polar orthorhombic (Pca21) HfO2 with Y on 6.25% of the cation sites and F on 3.12% of the anion sites, stress-free, one quasi-random Hf30Y2O62F2 cell, uniform polarization reversal with the polar and spacer layers swapping roles by r2SCAN+rVV10 (remark: not checked against measurements; another path to the same state is lower) → switching barrier 101.7 meV per formula unit
gas-phase dissociation AuMe(NH3)⁺ → Au(NH3) + CH3⁺ by ωB97M-V//ωB97X-D3(BJ) (remark: not checked against measurements) → dissociation energy at 0 K 4.82 eV
amorphous HfO2 with 6.7 OH per nm², C atom (bonded to 3 H and Al; C-Al 1.99 Å) of intact adsorbed AlMe3, coverage 0.84 per nm² by r2SCAN on r2SCAN+rVV10 geometries (remark: one small patch, and a learned potential made the glass; a bond of the surface opens) → Bader charge of C (ground state) -0.65 e, Bader charge of C (with the core hole, counting its charge) -1.33 e, adsorbate's gain of Bader electrons with the core hole (which overstates the charge transfer) 0.08
single Re atom on freestanding monolayer 1H-MoSe$_2$ with a V_Mo defect, as adsorbed, periodic sheet model with 80 atoms by HSE06+rVV10 on r2SCAN+rVV10 geometries → highest filled level relative to the vacuum (on the atom's side) -4.40 eV, lowest empty level relative to the vacuum (on the atom's side) -3.89 eV
the gas-phase dissociation AsOF⁻ → AsF⁻ + O by ωB97M-V//ωB97X-D3(BJ) (remark: not checked against measurements) → dissociation energy at 0 K 5.73 eV
amorphous indium zinc oxide (In:Zn = 1:2 in atomic ratio) with interstitial hydrogen by DD-PBE0 (remark: a learned potential made the glass; not checked against measurements; some of its traps are shallow in r2SCAN, and may ionise in a larger cell) → standard deviation over sites of the transition level (+1/-1) 0.22 eV, standard deviation over sites of the transition level (+1/-1, after any downhill hop at each charge) 0.21 eV, standard deviation over sites of the transition level (+1/-1, counting only the hydride at -1) 0.19 eV
rutile TiO$_2$ with 2 Ti replaced by Ga and 1 oxygen vacancy in a supercell of 8 formula units, most stable structure found, P1 symmetry, monodomain (110) film epitaxially constrained to RuO$_2$, axes referred to ideal rutile with a ≤ b, evaluated at fixed strain and 0 K by r2SCAN+rVV10 with PBEsol's Born charges and ε∞ (remark: this method missed its lab check; for one orientation of the dopants; the cell is polar, so this may be a frozen ferroelectric's response; undoped rutile TiO2 comes out much too soft) → mean static permittivity 76.6, static permittivity normal to the film 82.4, static permittivity along a 63.1, static permittivity along b 88.7, static permittivity along c 77.9
amorphous In-Zn oxide (In:Zn = 1:1), Zn atom (bonded to 4 O at 1.92 to 2.09 Å), defect-free, quenched sample 4 by r2SCAN (remark: such values missed their lab check; a learned potential made the glass) → quadrupole coupling C_Q of ⁶⁷Zn -23.1 MHz, field-gradient asymmetry η 0.53
the reaction Ti(CH3CH(CH3)O)4* → Ti(CH3CH(CH3)O)3* + CH3CH(CH3)O* on Si-terminated C54-TiSi2(111) by rev-vdW-DF2 → Ti-O distance in the transition state (breaking bond) 2.96 Å, magnitude of the transition state's imaginary frequency (rigid slab) 43 cm-1, net Bader charge on the adsorbate in the transition state -0.73 e, zero-point correction to the forward barrier -0.02 eV
dimerized Ge(100)-(2×1) slab with one Ge–OH and one Ge–H bond per dimer (all Ge–OH on the same side of the row), band of the symmetric C-H stretch of CH3 bonded to C (3 modes per cell) at the reacting site after the step O-H* + Hf(NEtMe)4 → O-Hf(NEtMe)3* + HNEtMe, slab model with a cell area of 1.3 nm² by PBEsol (remark: the product may have lower forms) → harmonic wavenumber (intensity-weighted mean) 2941 cm-1
the intermediate in the aqueous cleavage of the In-N bond of In(OH)F(H2O)-NHIn(OH)2(H2O) (a cluster model of InN) by F⁻, 3 further explicit waters, etchant at 1 mol/L, a path on which the metal first binds the new group; at this point: with the bond whole and a new group other than water on the metal by B3LYP-D4/C-PCM → In-N distance (bond to the leaving group) 2.223 Å
InGaZnO4 [P2/m], Os on Ga's site, Ga and Zn ordered in rows, charge +2, spin 1/2, about Cs symmetry, nucleus: O with 1 Os at 1.98 Å and 3 In at 2.25 to 2.28 Å, 1.98 Å from the atom with the most spin by r2SCAN on HSE06 geometries → quadrupole coupling eQVzz/h of ¹⁷O -3.46 MHz, net spin on the atom (in its Voronoi cell) 0.062 electrons
ZnO(0001) (wurtzite, hydroxylated, 5.6 bridging OH/nm²), surface Zn atom (bonded to 4 O; 1.3 Å below the adsorbate-free surface's top heavy atom; one of 2 alike) beside reacted EtOH (split into C2H5O (on Zn) and H (on O)), adsorbate coverage of 0.92 per nm² by r2SCAN ΔSCF on r2SCAN+rVV10 geometries (remark: the slab has an unscreened polarization field; the slab's own field lowers the top's lines by roughly 0.2 eV against the substrate's; its calibration, in a metal, may not carry over; other products may be lower) → core-level Zn 2p3/2 binding energy (from the vacuum level of the adsorbate-free surface, calibrated to one measured line) 1024.70 eV
dissociative ionization of gaseous HfO$_2$ into HfO + O⁺ + 2 e⁻ by electron impact by CCSD(T)//ωB97X-D3(BJ) (remark: not checked against measurements) → thermochemical threshold energy at 0 K 18.81 eV
gas-phase bond fission of TiFCl$_3$ yielding TiCl$_3$ + F by CCSD(T)//ωB97X-D3(BJ) (remark: not checked against measurements; some of this molecule's thresholds have a large triples correction) → bond dissociation energy at 0 K 5.58 eV
the gas-phase reaction Hf(MeCp)(OiPr)3 → Hf(MeCp)(OH)(OiPr)2 + propene by ωB97M-V//PBE0-D3(BJ) (remark: not checked against measurements) → reaction enthalpy at 298 K 70.8 kJ/mol, Gibbs energy of reaction at 298 K and 1 bar 13 kJ/mol, Gibbs energy of reaction at 500 K and 1 bar -29 kJ/mol, Gibbs energy of reaction at 700 K and 1 bar -72 kJ/mol
amorphous Al2O3 with 7.2 OH per nm², reaction [C3H4F3S]* + MoO2Cl2 → Cl* + [C3H4F3S]MoO2Cl at a full inhibitor layer of CF3C2H4SH (bound by CF3C2H4SH + OH* → C3H4SF3* + H2O; 2.7 per nm²), less one molecule per cell,, 1.11 nm² cell by r2SCAN+rVV10 (remark: not checked against measurements; one patch of a glass that a learned potential made; other bonds change too; the slab has a lower form) → reaction energy (from the separated reactants to the separated products) -0.09 eV
H-decorated Σ5 (310)[001] symmetric tilt GB in face-centred cubic Ir, interstitial site, solute coverage 1.07 atoms/nm² by r2SCAN + Landauer transport (remark: this method missed its lab check on pure metals' clean boundaries; may not be converged) → specific resistance added to the clean boundary's 0.006 fΩ m², specific resistance 0.795 fΩ m², mean electron reflection probability 61.9 %, Landauer conductance per area 0.7787 ×10¹⁵ S/m²
Si(100)-(2×1), with one H on each dimer atom, C atom (in C5H6F3O2; bonded to 3 H and C) of reacted trifluoroacetylacetone (enol) (turned into C5H6F3O2 (with H from the slab, on Si)), coverage 0.85 per nm² by r2SCAN on r2SCAN+rVV10 geometries (remark: other products may be lower) → Bader charge of C (ground state) 0.02 e, Bader charge of C (with the core hole, counting its charge) -1.12 e, adsorbate's gain of Bader electrons with the core hole (which overstates the charge transfer) 0.08
amorphous oxide with a metal composition of In:Ga:Zn = 1:2:1, O atom (bonded to 2 In and 2 Zn at 1.99 to 2.23 Å), quenched structure 3, no defects by LAK on r2SCAN geometries (remark: such values missed their lab check; a learned potential made the glass) → quadrupole coupling C_Q of ¹⁷O -2.41 MHz
the reaction Al(dmap)I* → Al(dmap)* + I* on Al/Ni-terminated NiAl(110), dmap: 1-dimethylamino-2-propoxide by optB88-vdW//rev-vdW-DF2 (remark: the same calculation in rev-vdW-DF2 missed its lab check; the top lies below the separated reactants or products) → activation barrier from the adsorbed reactant 0.41 eV
a shorted capacitor of wurtzite AlN (0001) between Pt(111) electrodes, 12 cation planes thick, fcc Pt strained to fit the film, abrupt single-domain model by TASK on r2SCAN+rVV10 geometries (remark: not checked against measurements; an electrode reconstructed) → out-of-plane electric field in the film (negative if it opposes the polarization) -0.2 MV/cm
a 6-atom Sn cluster on Ru(0001), with a quarter layer of O in hcp hollows (2×2), lowest heaped or upright form by r2SCAN+rVV10 (remark: the slab's magnetism may be an artefact) → shortest Sn-Sn distance within the cluster 2.91 Å, shortest distance to a surface Ru atom 2.57 Å, net Bader charge on the cluster 1.99 e, net Hirshfeld spin moment on the cluster 0.0 μB, adhesion energy against the free cluster frozen in this shape (positive if bound) 13.31 eV
the gas-phase dissociative ionization e⁻ + H2O2 → HO2 + H⁺ + 2 e⁻, parent molecule: hydrogen peroxide by B2GP-PLYP-D3(BJ)//ωB97X-D3(BJ) (remark: this method's mean absolute error is over its lab check's limit) → thermochemical threshold energy at 0 K 17.12 eV